Computed values

According to HSE, (La, Ta) co-doped monoclinic HfO₂ (P21/c) with 3.12% La and 3.12% Ta on the cation sites (relaxed lattice parameters and positions (zero stress), one Hf₃₀LaTaO₆₄ SQS, no configurational averaging) (remark: not checked against measurements) has a min(apc, bpc, cpc) of 5.145 Å, a middle pseudocubic lattice parameter of 5.187 Å and a longest pseudocubic lattice parameter of 5.317 Å.
According to r²SCAN-D4//ωB97X-D3(BJ), the reactant complex of the gas-phase abstraction Ru(EtCp)(dmpd) + H → Ru(CH3C(CH2)CHC(CH2)CH2)(EtCp) + H2 (doublet; dmpd: 2,4-dimethylpentadienyl) (remark: not checked against measurements) has an enthalpy at 298 K with respect to the infinitely separated reactants of -92.7 kJ/mol.
According to PBEsol on r²SCAN+rVV10 geometries, an M-phase (P21/c) Hf₀.₅Zr₀.₅O₂ (1̄01) film with 3 layers of metal ions and vacuum on both sides (bare, with alternating planes of hafnium and zirconium) (remark: not checked against measurements; the film left that phase as it relaxed, and what it became depends on the search) has a slab energy in excess of the bulk crystal divided by the total area of both surfaces of 1.247 J m⁻², an excess energy over the monoclinic bulk crystal (space group P21/c) of 908.7 meV per cation and an absolute vacuum-level difference between the two surfaces of 0.01 eV.
According to r²SCAN-D4/SMD//B3LYP-D4, the oxidation of the Ge–Si bond in GeH₂(SiH₃)-SiH₃ (a cluster model of SiGe) by aqueous H₂O₂ in the presence of F⁻ (3 further explicit waters, etchant at 1 mol/L, its parts already together, an alternative to the lowest path found, multistep oxidation) (remark: this method missed its lab check; ωB97M-V's barriers for Ge and SiGe are far above those from measured etch rates) has an effective activation Gibbs energy at 25 °C (maximum rise above the lowest preceding minimum, reactants included) of 63.6 kJ/mol.